Computed values

We ran GGA-PBEsol on a neutral C vacancy (site 4 of 4) in Hf5Ti2C7 [C2/m] (42-atom cell, from the pure elements) and found that its defect formation enthalpy ΔH_f is 0.77 eV. We ran r2SCAN+SOC on the neutral point defect v_Nb in NbVB [I4/mmm] (30-atom simulation cell, with respect to the elemental phases) and found that its defect formation enthalpy ΔH_f is 5.96 eV. When the neutral point defect Cᵢ in RuRhPt₆ [P4/mmm] (32-atom simulation cell, with respect to the elemental phases) is calculated with HSE06 (remark: doubtful: it includes the strain energy of another functional's geometry), the defect formation enthalpy ΔH_f is 1.22 eV. We ran HSE06 on a neutral Te-on-P antisite in La4GePTe2 [P2/m] (32-atom cell, from the pure elements) (remark: doubtful: it includes the strain energy of another functional's geometry) and found that its defect formation enthalpy ΔH_f is -0.06 eV. When the neutral point defect V_S (6-fold site) in SrCuBiS₃ [Cmcm] (36-atom simulation cell, with respect to the elemental phases) is calculated with MACE-MPA-0 (machine-learned potential), the defect formation enthalpy ΔH_f is 2.44 eV. When a neutral Ta-on-Nb antisite in Ta5NbC6 [P-3m1] (48-atom cell, from the pure elements) is calculated with MACE-MPA-0 (machine-learned potential), the defect formation enthalpy ΔH_f is -0.16 eV. When the neutral point defect Al_Nb (site 4 of 5) in TiNb₁₂Al₃ [Pmmm] (32-atom simulation cell, with respect to the elemental phases) is calculated with PET-OMat-S (machine-learned potential), the defect formation enthalpy ΔH_f is -0.19 eV. We ran PET-OMAD-S (machine-learned potential) on the neutral point defect V_Nb in Nb₂Pt₉Au [P4/mmm] (24-atom simulation cell, with respect to the elemental phases) and found that its defect formation enthalpy ΔH_f is 3.06 eV. When the neutral point defect V_Sn in Zr₂InSn [P4/mmm] (32-atom simulation cell, with respect to the elemental phases) is calculated with PET-OMAD-S (machine-learned potential), the defect formation enthalpy ΔH_f is 2.49 eV. We ran GGA-PBEsol on the neutral point defect V_Zr (11-fold site) in Zr₃Ti₄As₄ [Immm] (33-atom simulation cell, with respect to the elemental phases) and found that its defect formation enthalpy ΔH_f is 2.89 eV. We ran r2SCAN+SOC on the neutral point defect Y_Pt in La₂YPt₂ [P4/mbm] (30-atom simulation cell, with respect to the elemental phases) (remark: doubtful: it includes the strain energy of another functional's geometry) and found that its defect formation enthalpy ΔH_f is 3.93 eV. We ran GGA-PBEsol on the neutral point defect V_Zn (site 1 of 3) in Au₄Zn₃In [P4/mmm] (32-atom simulation cell, with respect to the elemental phases) and found that its defect formation enthalpy ΔH_f is 0.49 eV. When a neutral O vacancy (next to 2 Hf and 1 Ti) in TiHf2NbO8 [Cmmm] (24-atom cell, from the pure elements) is calculated with AM05 (remark: doubtful: it includes the strain energy of another functional's geometry), the defect formation enthalpy ΔH_f is 6.78 eV. We ran PET-OMat-S (machine-learned potential) on the neutral point defect V_Ge (site 3 of 3) in ordered Sn₀.₂₅Ge₀.₇₅Se₀.₂₅Te₀.₇₅ [R3m] (32-atom simulation cell, with respect to the elemental phases) and found that its defect formation enthalpy ΔH_f is 0.25 eV. We ran SOGGA on the neutral point defect V_C (site 2 of 2) in GeC [P2/m] (Ge-rich limit, 32-atom supercell) (remark: doubtful: it includes the strain energy of another functional's geometry) and found that its defect formation enthalpy ΔH_f is 3.35 eV. When the neutral point defect Hf_Rh in Hf₂Ti₃Rh [R3̄m] (24-atom simulation cell, with respect to the elemental phases) is calculated with WC (remark: doubtful: it includes the strain energy of another functional's geometry), the defect formation enthalpy ΔH_f is 3.55 eV. When a neutral Pt vacancy (site 3 of 3) in La2Pt4AuSn3 [P-4m2] (30-atom cell, from the pure elements) is calculated with r²SCAN (remark: doubtful: it includes the strain energy of another functional's geometry), the defect formation enthalpy ΔH_f is 1.35 eV. When a neutral Ti-on-Ir antisite in TiIr2In [I4/mmm] (32-atom cell, from the pure elements) is calculated with GGA-PBEsol, the defect formation enthalpy ΔH_f is 0.85 eV. When a neutral Cu vacancy in Co4Cu [I4/mmm] (25-atom cell, Cu-rich) is calculated with GGA-PBEsol, the defect formation enthalpy ΔH_f is 1.62 eV. We ran PET-OMAD-S+D3(BJ) (machine-learned potential) on the neutral point defect Hfᵢ in ordered Hf₀.₅Zr₀.₅SSe [P2/m] (24-atom simulation cell, with respect to the elemental phases) and found that its defect formation enthalpy ΔH_f is -1.81 eV. We ran PET-OMAD-S (machine-learned potential) on the neutral point defect V_Sn in Sn₃PtS₇Te [R3m] (24-atom simulation cell, with respect to the elemental phases) and found that its defect formation enthalpy ΔH_f is 1.77 eV. When the neutral point defect V_Ga in ordered In₀.₅Ga₀.₅P₀.₂₅As₀.₇₅ [C2] (32-atom simulation cell, with respect to the elemental phases) is calculated with MACE-MPA-0+D3(BJ) (machine-learned potential), the defect formation enthalpy ΔH_f is 2.50 eV. When a neutral Co-on-Ir antisite in W6IrCo [Pm-3] (32-atom cell, from the pure elements) is calculated with r²SCAN, the defect formation enthalpy ΔH_f is 0.63 eV. When the neutral point defect V_Zn in ordered Mg₀.₂₅Cd₀.₅Zn₀.₂₅Se [Pm] (32-atom simulation cell, with respect to the elemental phases) is calculated with HSE06 (remark: doubtful: it includes the strain energy of another functional's geometry), the defect formation enthalpy ΔH_f is 4.76 eV. When the neutral point defect In_Ag (10-fold site) in Au₃Ag₂In₄ [P3m1] (36-atom simulation cell, with respect to the elemental phases) is calculated with r²SCAN, the defect formation enthalpy ΔH_f is -0.70 eV. When the neutral point defect V_O (next to 2 Ru) in Ba₃Ru₂BiO₉ [P3̄m1] (30-atom simulation cell, with respect to the elemental phases) is calculated with HSE06 (remark: doubtful: it includes the strain energy of another functional's geometry), the defect formation enthalpy ΔH_f is 2.72 eV. We ran HSE06 on the neutral point defect Pt_Si in PtGaSi [P4/nmm] (24-atom simulation cell, with respect to the elemental phases) (remark: doubtful: it includes the strain energy of another functional's geometry) and found that its defect formation enthalpy ΔH_f is 0.84 eV. We ran vdW-DF2 on the neutral point defect V_N (next to 2 Al) in ordered In₀.₄Al₀.₆N [C2] (30-atom simulation cell, with respect to the elemental phases) (remark: doubtful: it includes the strain energy of another functional's geometry) and found that its defect formation enthalpy ΔH_f is 3.28 eV. We ran SevenNet-0 (machine-learned potential) on the neutral point defect V_La (8-fold site) in La₂CoGe₂ [C2/m] (30-atom simulation cell, with respect to the elemental phases) and found that its defect formation enthalpy ΔH_f is 2.50 eV. We ran rev-vdW-DF2 on the neutral point defect V_S (site 1 of 2) in Sb₆S₂Se₄Te₃ [P1] (30-atom simulation cell, with respect to the elemental phases) and found that its defect formation enthalpy ΔH_f is 1.93 eV. We ran r2SCAN+SOC on the neutral point defect V_Pt in Pt₃In [P6₃/mmc] (In-rich limit, 24-atom supercell) (remark: doubtful: it includes the strain energy of another functional's geometry) and found that its defect formation enthalpy ΔH_f is 0.30 eV. When the neutral point defect v_Bi in PbBiVO₅ [P1̄] (32-atom simulation cell, with respect to the elemental phases) is calculated with r²SCAN, the defect formation enthalpy ΔH_f is 6.02 eV.